formula; system; functional; remark; result
a single Fe adatom on Hf(0001); -; GGA-PBEsol; "the same calculation in r2SCAN+rVV10 missed its lab check on metal adatoms; functionals disagree on its spin; one such structure, met by chance"; adsorption energy from the free atom, once it has entered or rearranged the surface -5.573 eV
Ni at the Σ9 (221)[1-10] symmetric tilt grain boundary in fcc Rh; substituting for Rh, 2.31 solute atoms per nm²; r2SCAN meta-GGA; -; "nearest-neighbour Ni–Rh spacing (minimum) 2.59 angstrom; Bader charge of the Ni solute 0.26 e; increase in normal expansion over the pure, solute-free grain boundary -0.04 angstrom"
NiCl2(10-14) with one added NiCl2 unit; reaction Ni(TMEDA)* + 2 Cl* → NiCl2(TMEDA)(g) (TMEDA = tetramethylethylenediamine) at the added Ni atom (originally bonded to 4 Cl), 1.44 nm² cell; RPBE//r2SCAN+rVV10; not checked against measurements; energy change on desorption of the etch product 0.19 eV
non-crystalline MgSiO₃; one triplet O2 molecule, deepest energy well in a single cell, centered 2.25 Å from the closest atom of the undisturbed matrix, with a closest contact of 2.48 Å between O and Mg; r2SCAN+rVV10; "not checked against measurements; a learned potential made the glass; the search can miss sites where the gas takes an electron or reacts"; "solution energy (relative to the free gas, negative if bound) 0.29 eV; ΔZPE of dissolution 0.04 eV"